Calculated properties

| compound | space group | system | functional | defect formation energy [eV] |
|---|---|---|---|---|
| Cd2OS | #156 | neutral Cd vacancy (V_Cd) (next to 3 O and 1 S), 36-atom cell, from the pure elements | AM05 | 3.65 |